Simulation summary

Crystal & Symmetry & Case & Functional & Remark & Result \\
\hline
adsorbate-free Rh(111) & - & S atom (bonded to C, and to Rh of the surface) of intact adsorbed COS, coverage = 1.01/nm2 & PBEsol ΔSCF on r2SCAN+rVV10 geometries & its lab check passed, but had no case like this; at best metastable, as a reacted form is lower & core-level S 2p3/2 binding energy (from the Fermi level, calibrated to one measured line) 163.43 eV \\
cubic MgO & Fm3̄m & gold on the magnesium site (Au_Mg) & r2SCAN with HSE06 band edges & spin-orbit coupling matters here, and is left out; less sure for a partly filled d or f shell; an unsure finite-size correction; the host's gap may be too narrow; this method missed its lab check & transition level above valence band (+3/+2) 0.83 eV; transition level below conduction band (+3/+2) 5.71 eV \\
interstitial H at the interfaces of Si₃N₄ on both polar surfaces of Al₀.₂₅Ga₀.₇₅N & - & 1.4 Å into the amorphous Si3N4 from interface 1, the metal face, (0001), of Al0.25Ga0.75N against Si3N4, bonded to 1 N at charge +1, bonded to 1 Si at charge -1, Fermi level at the VBM of Al0.25Ga0.75N, against H2 molecules & DFT-r2SCAN & one site in one model; the H stays a proton, with its electrons on the stack's own atoms; not checked against measurements & formation energy (charge 0) 1.10 eV \\
the gas-phase reaction TaEtF4 → TaEtF3 + F & - & - & ωB97M(2)//PBE0-D3(BJ) & - & bond dissociation enthalpy at 298 K 591.9 kJ/mol \\
diamond cubic Si & - & magnesium on a lattice site (Mg_Si), charge state -2 & DFT-r2SCAN & such values missed their lab check; one k-point can split like atoms by about 0.3 eV; the frozen core may make Si's shifts 10 to 20% too large & initial-state Si 2p binding-energy shift from the perfect crystal (mean over 4 atoms 2.5 Å from the defect's centre) -1.54 eV; initial-state Si 2p binding-energy shift from the perfect crystal (mean over 11 atoms 3.9 Å from the defect's centre) -0.61 eV \\
perovskite (SrTiO₃)_8 containing 1 substitutional Zr at Ti positions & - & stress-free, space group R3, pseudocubic axes a ≤ b ≤ c & DFT (LDA) & the same calculation in r2SCAN+rVV10 missed its lab check; the cell is polar, so this may be a frozen ferroelectric's response; omits the quantum motion that keeps real SrTiO3 non-polar & soft-mode frequency along a 137 cm-1; soft-mode frequency along b 137 cm-1; soft-mode frequency along c 137 cm-1; soft-mode share of the ionic permittivity along a 0.23; soft-mode share of the ionic permittivity along b 0.23; soft-mode share of the ionic permittivity along c 0.23 \\
amorphous SiO2 with 4.1 OH per nm² & - & reaction O-H* + MoO2Cl2 → O-MoO2Cl* + HCl at a full inhibitor layer of trimethoxy(phenyl)silane (bound by SiPh(OMe)3 + H* → SiC8H11O2* + CH4O; 2.1 per nm²), less one molecule per cell,, 1.45 nm² cell, gas at 10 Pa & transition-state theory on ωB97M-V//r2SCAN+rVV10 & not checked against measurements; one patch of a glass that a learned potential made; the reference layer relaxed to a lower form; the slab has a lower form; with estimated vibrations & log10 of the net rate per site in s⁻¹, ignoring competing reactions (250 °C) 0.9; log10 of the net rate per site in s⁻¹, ignoring competing reactions (400 °C) 0.6; log10 of the net rate per site in s⁻¹, ignoring competing reactions (550 °C) 0.4 \\
gaseous PH2(SH) & - & name: (sulfanyl)phosphine & binary-encounter-Bethe (BEB) theory on Hartree-Fock orbitals with an ωB97M-V threshold & not checked against measurements & electron-impact ionization rate coefficient (Maxwellian electrons, kT = 2 eV) 3.6e-16 m³/s; electron-impact ionization rate coefficient (Maxwellian electrons, kT = 3 eV) 2.6e-15 m³/s; electron-impact ionization rate coefficient (Maxwellian electrons, kT = 5 eV) 1.5e-14 m³/s; electron-impact ionization rate coefficient (Maxwellian electrons, kT = 10 eV) 7e-14 m³/s \\
hydroxylated (1̄11) surface of monoclinic HfO₂ with 2.3 terminal and 2.3 bridging OH groups per nm² & - & N atom (in C9H24HfN3O3; bonded to 2 C and Hf) of the adsorbed product of the step O-Hf(NEtMe)3* + O3 → O-Hf(NEtMe)2(NMeCHMe-OOOH)* (earlier: Hf(NEtMe)4 binds at O-H and loses NEtMe as HNEtMe), coverage = 0.76/nm2 & r2SCAN+rVV10 & the product may have lower forms & shortest bond length N-C 1.45 Å; longest bond length N-C 1.46 Å; bond length N-Hf 2.07 Å; height above the adsorbate-free surface's top heavy atom 2.8 Å \\
AlCl₃ adsorbate on Mo(110) & - & - & r2SCAN+rVV10//rev-vdW-DF2 & the same calculation in rev-vdW-DF2 missed its lab check; some starts fell apart, so it may be short-lived & adsorption energy (negative if bound) -2.73 eV; formation energy (against Al(s), HCl(g) and H2(g)) -5.86 eV \\
melt-quenched amorphous InGaZnO₄ (quench rate 270 K/ps) & - & In atom (bonded to 6 O at 2.14 to 2.24 Å), undefected host, quenched structure no. 3 & HSE06 on r2SCAN geometries & such values missed their lab check, which had only other elements; a learned potential made the glass & quadrupole coupling C_Q of ¹¹⁵In -87 MHz \\
amorphous multicomponent oxide with In, Ga and Zn cations in a mole ratio of 1:2:1 & - & O atom (bonded to 1 In and 2 Ga; 2.73 Å from the defect) at an O vacancy holding one H (charge -1; as H on metal; the missing O was bonded to 1 In, 2 Ga and 1 Zn; nearest metals Zn at 1.8 Å, In at 2.2 Å, Ga at 2.4 Å, Ga at 3.1 Å and Zn at 3.4 Å) & LAK on r2SCAN geometries & such values missed their lab check; a learned potential made the glass; it may ionize in a larger cell; metals trap two of the electrons, and in HSE06 such forms are almost never as stable as charge +1 & quadrupole coupling C_Q of ¹⁷O 5.07 MHz \\